Calculations on substitutional beryllium on the hafnium site in m-HfO$_{2}$ (charge -1, spin 1/2, about C1 symmetry, nucleus: Hf with 7 O at 2.02 to 2.34 Å, 2.11 Å from the atom with the most spin) with DD-PBE0 on HSE06 geometries (remark: this charge is never the stable one; the isotropic part lacks core polarization) yield an isotropic ¹⁷⁷Hf hyperfine coupling a of -32.4 MHz and an axial ¹⁷⁷Hf hyperfine coupling b (A∥ = a + 2b) of 1.13 MHz.